Simulation summary

crystal  symmetry  functional  result
InGeSe₃  R3̄  HSE06  calculated E_gap 1.27 eV
orthorhombic AlYO₃(121) slab  -  r2SCAN  specific surface energy 1.66 J/m2
LaBa₃O₄  R3̄m  r2SCAN  V/N 20.3 Å³ per atom
MgCd2O3  P-3m1  derived from HSE06, and from the study of self-trapping (r2SCAN, with the carrier's self-interaction removed), with any spin-orbit correction  calculated band gap (including any spin-orbit correction) minus the self-trapped hole level depth 1.30 eV